Calculated properties

1. trigonal Sm6Ge3Se14 (P3): r2SCAN+rVV10 modulus of elasticity in shear 30 GPa, E 78 GPa